Calculated properties

When hydrolysis of GeH$_{3}$–SiH$_{3}$ (a cluster mimicking SiGe) at the Ge–Si bond promoted by NH$_{3}$(aq) (1 M etchant, +3 explicit H2O, direct reaction, no adduct formed) is calculated with ωB97M-V/C-PCM//B3LYP-D4 (remark: this method missed its lab check; no saddle was found, so a constrained structure stands in for it), the free energy of TS1 with respect to the isolated reactants at 25 °C (Ge–O bond forming, Ge–Si bond breaking, hydrogen transfer) is 156.6 kJ mol⁻¹. When H$_{2}$SO$_{5}$(aq) oxidation of the Si–C bond of the SiC or SiCO cluster model Si(OH)F$_{2}$–CH$_{2}$SiH$_{3}$ (3 extra explicit H2O, preassociated etchant at 1 mol/L, multistep oxidation) is calculated with LC-ωPBE-D3(BJ)/SMD//B3LYP-D4 (remark: this method missed its lab check; in ωB97M-V/SMD it lies below a neighboring minimum, so is no barrier from that side), the ΔG‡(TS1) vs. separated reactants (Si–O formation + H transfer, 25 °C) is 63.7 kJ mol⁻¹.